formula & space group & system & theory & remark & result & measured \\
\hline
NaSbSeTe & R3m & - & PET-MAD-S 1.6 (machine-learned potential) & - & c44 16.16 GPa; Hill-averaged Poisson ratio 0.269; v_L (polycrystal) 3.288 km s⁻¹; polycrystalline transverse sound velocity 1.847 km s⁻¹; Debye characteristic temperature from elastic data 199.3 K & - \\
Ge3Sn & P-4m2 & - & PET-OMAD-S (machine-learned potential) & - & c44 35.62 GPa; Hill-averaged Poisson ratio 0.280; Vickers hardness (empirical model) 4.242 GPa; v_L (polycrystal) 4.102 km s⁻¹; polycrystalline transverse sound velocity 2.269 km s⁻¹; Debye characteristic temperature from elastic data 255.3 K & - \\
ordered Cd₀.₅Mg₀.₅Te & P3m1 & - & PET-OMAD-S (machine-learned potential) & - & c44 10.30 GPa; Hill-averaged Poisson ratio 0.355; v_L (polycrystal) 3.329 km s⁻¹; polycrystalline transverse sound velocity 1.580 km s⁻¹; Debye characteristic temperature from elastic data 163.6 K & - \\
CuZn & Pm-3m & on the lattice of AuZn & PBEsol & - & c44 40.15 GPa; Hill-averaged Poisson ratio 0.326 & unstrained CuZn (B2, Pm-3m): C44 = 82 GPa (single crystal, 298 K); unstrained CuZn (Pm-3m): Poisson's ratio = 0.356 (298 K, adiabatic, Hill average of single-crystal elastic constants, ultrasonic) \\
ordered Hg₀.₅Cd₀.₅S & P3m1 & at the lattice parameters of HgZnS₂ & PET-OMat-S (machine-learned potential) & - & c44 8.22 GPa & - \\
VCr₂AlO₆ & R3 & - & SevenNet-0+D3(BJ) (machine-learned potential) & not the ground state & c44 63.48 GPa & - \\
ordered In₀.₅Al₀.₅Bi & R-3m & - & PET-OMAD-S (machine-learned potential) & - & c44 29.78 GPa; Hill-averaged Poisson ratio 0.349; v_L (polycrystal) 2.860 km s⁻¹; polycrystalline transverse sound velocity 1.379 km s⁻¹; Debye characteristic temperature from elastic data 152.6 K & - \\
Pb₂SnS₃ & P-3m1 & - & SevenNet-0 (machine-learned potential) & - & c44 33.75 GPa; Hill-averaged Poisson ratio 0.314; v_L (polycrystal) 3.455 km s⁻¹; polycrystalline transverse sound velocity 1.800 km s⁻¹; Debye characteristic temperature from elastic data 201.4 K & - \\
In₂GaAs₃ & P3m1 & - & PET-MAD-S 1.6 (machine-learned potential) & - & c44 26.06 GPa & - \\
SnSi7 & P-4m2 & - & SevenNet-0 (machine-learned potential) & - & c44 43.04 GPa; Hill-averaged Poisson ratio 0.289; Vickers hardness (empirical model) 5.752 GPa; v_L (polycrystal) 6.532 km s⁻¹; polycrystalline transverse sound velocity 3.558 km s⁻¹; Debye characteristic temperature from elastic data 423.3 K & - \\
PbSi₁₁ & P3m1 & - & MACE-MPA-0 (machine-learned potential) & - & c44 30.35 GPa & - \\
ordered CdS₀.₅Se₀.₅ & P3m1 & - & PET-OMat-S (machine-learned potential) & - & c44 14.25 GPa; Hill-averaged Poisson ratio 0.351; v_L (polycrystal) 3.749 km s⁻¹; polycrystalline transverse sound velocity 1.795 km s⁻¹; Debye characteristic temperature from elastic data 197.9 K & - \\